Crystal & System & Theory & Remark & Electric quadrupole coupling constant C_Q of the O-17 nucleus [MHz] \\
\hline
amorphous InGaZnO$_4$ (a-InGaZnO$_4$) & O atom (bonded to 4 In; 3.46 Å from the defect) at an O vacancy holding one H (charge -1; as H on metal; the missing O was bonded to 1 In, 1 Ga and 2 Zn; nearest metals Ga at 2.0 Å, In at 2.1 Å, Zn at 2.3 Å, Zn at 2.4 Å and In at 3.6 Å) & LAK on r2SCAN geometries & such values missed their lab check; a learned potential made the glass; it may ionize in a larger cell; metals trap two of the electrons, and in HSE06 such forms are almost never as stable as charge +1; the sign means little, as η is near 1 & -1.72 \\